Simulation summary

Within DFT (PBEsol), Mo<sub>6</sub>IrPt (space group Pm-3) is found to have a density of states within about 0.2 eV of the Fermi level of 1.206 states/eV per atom. Within SCAN, Mo3Fe3AlGe (space group Pm) (+2.4% biaxial strain in the (010) plane) is found to have a density of states within about 0.2 eV of the Fermi level of 0.515 states/eV per atom, a spin polarisation near the Fermi level of -6.25 % and a largest spin moment on one atom of 2.620 μB. InAlNAs (space group R3m) (in the InGaNAs lattice) was studied in WC, where its density of states within about 0.2 eV of the Fermi level equals 0.104 states/eV per atom. Within r2SCAN meta-GGA, AuGa<sub>3</sub> (space group Pm-3n) (under 5 GPa) (remark: doubtful) is found to have a density of states within about 0.2 eV of the Fermi level of 0.367 states/eV per atom. Au3Ag2In2Sn2 (space group Imm2) was studied in DFT (PBEsol), where its density of states within about 0.2 eV of the Fermi level equals 0.355 states/eV per atom. Na<sub>3</sub>ScAs<sub>2</sub> (space group Cmmm) (under 4 GPa) was studied in DFT (PBEsol), where its density of states within about 0.2 eV of the Fermi level equals 0.325 states/eV per atom. Within r2SCAN meta-GGA, ordered IrGe<sub>0.5</sub>Si<sub>0.5</sub> (space group Pmn2<sub>1</sub>) (under uniaxial strain of -3% in the [100] direction, other dimensions fixed) is found to have a density of states within about 0.2 eV of the Fermi level of 0.380 states/eV per atom. Within revPBE, Co<sub>2</sub>Pt<sub>2</sub>SiGe (space group P-6m2) (under 4 GPa) is found to have a density of states within about 0.2 eV of the Fermi level of 0.592 states/eV per atom. HfWCN (space group R3m) was studied in r2SCAN meta-GGA, where its density of states within about 0.2 eV of the Fermi level equals 0.298 states/eV per atom and its mean Fermi velocity equals 6.715 10⁵ m/s. MoNbSe<sub>4</sub> (space group P-6m2) (+1.6% (0001) biaxial strain) was studied in PBEsol+SOC, where its density of states within about 0.2 eV of the Fermi level equals 0.471 states/eV per atom. PdCoSe<sub>2</sub> (space group R-3m) (-2.4% (0001) biaxial strain) was studied in DFT (PBE), where its density of states within about 0.2 eV of the Fermi level equals 0.834 states/eV per atom, its mean Fermi velocity equals 2.577 10⁵ m/s, its energy relative to the unstrained cell equals 7.468 meV/atom and its mean in-plane stress, positive in tension equals -2.745 GPa. Within vdW-DF-C09, WZrRuN3 (space group P-6) is found to have a density of states within about 0.2 eV of the Fermi level of 0.706 states/eV per atom. Within DFT (PBE), germanium-IV is found to have a density of states within about 0.2 eV of the Fermi level of 0.198 states/eV per atom and an energy relative to the lonsdaleite structure of 120.8 meV/atom. PtZnAl<sub>4</sub> (space group I422) (+1.6% [001] uniaxial strain) was studied in DFT (PBE), where its density of states within about 0.2 eV of the Fermi level equals 0.355 states/eV per atom. Within optB88-vdW, PtPd2Co3Si3 (space group Amm2) is found to have a density of states within about 0.2 eV of the Fermi level of 0.867 states/eV per atom, a spin polarisation near the Fermi level of -35.49 % and a largest spin moment on one atom of 0.421 μB. TiTaGe<sub>2</sub> (space group R-3m) was studied in r2SCAN meta-GGA, where its density of states within about 0.2 eV of the Fermi level equals 0.581 states/eV per atom and its mean Fermi velocity equals 4.208 10⁵ m/s. Within SCAN, Si4Ge3C (space group P-43m) (+2% uniaxial strain along [111]) is found to have a density of states within about 0.2 eV of the Fermi level of 0.043 states/eV per atom. RuNi (space group R-3m) was studied in r2SCAN meta-GGA, where its density of states within about 0.2 eV of the Fermi level equals 1.248 states/eV per atom. PdCuNiSn (space group F-43m) (in the AgCuNiSn lattice) was studied in DFT (PBEsol), where its density of states within about 0.2 eV of the Fermi level equals 0.533 states/eV per atom, its mean Fermi velocity equals 6.713 10⁵ m/s and its largest spin moment on one atom equals 0.000 μB. Within DFT (PBEsol), InAlAsSb (space group R3m) (remark: doubtful) is found to have a density of states within about 0.2 eV of the Fermi level of 0.046 states/eV per atom. Within DFT (PBEsol), NaYAsBr (space group P4/mmm) (-3% (001) biaxial strain) (remark: doubtful) is found to have a density of states within about 0.2 eV of the Fermi level of 0.038 states/eV per atom. Within GFN1-xTB (tight binding), GaB<sub>3</sub>N<sub>2</sub>P<sub>2</sub> (space group P3m1) is found to have a density of states within about 0.2 eV of the Fermi level of 0.194 states/eV per atom. Within DFT (PBE), SrZrPd<sub>4</sub>Ga<sub>4</sub> (space group P4mm) (-1.5% (001) biaxial strain) is found to have a density of states within about 0.2 eV of the Fermi level of 0.564 states/eV per atom, an energy relative to the unstrained cell of 2.055 meV/atom and a mean in-plane stress, positive in tension of -1.167 GPa. In experiments on S (Fddd), the Young's modulus is 19.5 GPa. In experiments on S (orthorhombic, Fddd), the shear modulus is 5.3 GPa (single crystal, 298 K, isotropic aggregate value). Within vdW-DF-cx, S (space group Pm-3m) is found to have a density of states within about 0.2 eV of the Fermi level of 0.463 states/eV per atom, a shear modulus (Hill average) of 17.73 GPa, a Young's modulus (Hill average) of 50.01 GPa, an elastic constant C11 of 144.3 GPa, an elastic constant C12 of 67.13 GPa and an elastic constant C44 of 9.90 GPa.